{"compound": "SmIr2Si2", "space_group": "I4/mmm", "method": "r²SCAN", "theoretical density [g cm⁻³]": 11.71, "energy relative to competing phases [meV atom⁻¹]": -108, "Fermi-level density of states [per eV per atom]": 0.39}
{"compound": "Re3In2Se6", "space_group": "#15", "method": "r²SCAN", "theoretical density [g cm⁻³]": 7.88, "energy relative to competing phases [meV atom⁻¹]": 56, "atomization energy per atom [eV per atom]": 4.32}
{"compound": "IrRuP", "space_group": "#62", "method": "r²SCAN", "theoretical density [g cm⁻³]": 12.63, "atomization energy per atom [eV per atom]": 6.07, "Fermi-level density of states [per eV per atom]": 0.344}
{"compound": "NaTl3OBr2", "space_group": "Imm2", "method": "rev-vdW-DF2", "theoretical density [g cm⁻³]": 6.29, "energy relative to competing phases [meV atom⁻¹]": 110}
{"compound": "InCsO2", "space_group": "#194", "method": "r2SCAN+rVV10", "theoretical density [g cm⁻³]": 6.95, "energy relative to competing phases [meV atom⁻¹]": 19, "atomization energy per atom [eV per atom]": 4.01}
{"compound": "Sn2GeTe2Se", "space_group": "#156", "method": "r2SCAN+rVV10", "theoretical density [g cm⁻³]": 6.19, "energy relative to competing phases [meV atom⁻¹]": 39, "atomization energy per atom [eV per atom]": 3.36}
{"compound": "PtPbS3", "space_group": "#62", "method": "r²SCAN", "theoretical density [g cm⁻³]": 7.72, "energy relative to competing phases [meV atom⁻¹]": 39, "atomization energy per atom [eV per atom]": 3.97}
{"compound": "Hf2Tl2B", "space_group": "P-3m1", "method": "r²SCAN", "theoretical density [g cm⁻³]": 12.64, "energy relative to competing phases [meV atom⁻¹]": 8, "atomization energy per atom [eV per atom]": 4.97, "Fermi-level density of states [per eV per atom]": 0.28}
{"compound": "TlSbO3", "space_group": "#163", "method": "r2SCAN+rVV10", "theoretical density [g cm⁻³]": 7.21, "energy relative to competing phases [meV atom⁻¹]": -82, "atomization energy per atom [eV per atom]": 4.17}
{"compound": "AuPtBa2", "space_group": "#225", "system": "treated as non-magnetic", "method": "GGA-PBE", "theoretical density [g cm⁻³]": 9.17, "atomization energy per atom [eV per atom]": 3.81, "Fermi-level density of states [per eV per atom]": 0.49}
{"compound": "ZrSr2O4", "space_group": "#64", "method": "r2SCAN+rVV10", "theoretical density [g cm⁻³]": 5.13, "energy relative to competing phases [meV atom⁻¹]": 24, "atomization energy per atom [eV per atom]": 6.49}
{"compound": "WHgO4", "space_group": "#15", "method": "r2SCAN+D4", "theoretical density [g cm⁻³]": 9.19, "energy relative to competing phases [meV atom⁻¹]": 6, "measured": "density = 9.212 g/cm³ (monoclinic)"}
{"compound": "CaN2H4", "space_group": "#141", "method": "r2SCAN+rVV10", "theoretical density [g cm⁻³]": 1.78, "energy relative to competing phases [meV atom⁻¹]": -81, "atomization energy per atom [eV per atom]": 3.73, "measured": "density = 1.74 g/cm³ (anatase type, pycnometry)"}
{"compound": "PbSi2O6", "space_group": "#162", "method": "r2SCAN+rVV10", "theoretical density [g cm⁻³]": 6.88, "energy relative to competing phases [meV atom⁻¹]": 34, "atomization energy per atom [eV per atom]": 5.66}
{"compound": "TaK2AsO6", "space_group": "#225", "method": "r²SCAN", "theoretical density [g cm⁻³]": 6.28, "atomization energy per atom [eV per atom]": 5.11}
{"compound": "ScGaS3", "space_group": "P-3m1", "method": "r2SCAN+rVV10", "theoretical density [g cm⁻³]": 3.23, "energy relative to competing phases [meV atom⁻¹]": 38, "atomization energy per atom [eV per atom]": 4.77}